First-principles data

Al-site Si (Si_{Al}) (14-fold site) in NpFe₄Al₈ in I4/mmm, No. 139 (12.5% Si-doped) was studied in DFT (PBEsol), where its largest spin moment on one atom equals 3.118 μB.

Cl substituting for O (site 3 of 5) in ZnMoO4 in C2/m (1 in 16) was studied in r2SCAN meta-GGA (remark: doubtful: two programs disagree under PBEsol), where its largest spin moment on one atom equals 0.490 μB.

Within MGGAC, RbNdS₂ in R3̄m, No. 166 is found to have a largest spin moment on one atom of 2.716 μB.

Within r2SCAN+D4, Na₃Cu₂SbO₆ in C2/m, No. 12 (remark: not the ground state) is found to have a largest spin moment on one atom of 0.668 μB.